Calculations on BeCd3TeS3 [R3m, No. 160] (with the lattice vectors of BeHg3TeS3) with r2SCAN meta-GGA yield a lowest optical phonon at the zone centre (negative if imaginary) of 47.72 cm⁻¹.
With r2SCAN meta-GGA, we obtain for CaPtPb2O6 [Cmmm, No. 65] a lowest optical phonon at the zone centre (negative if imaginary) of 72.01 cm⁻¹.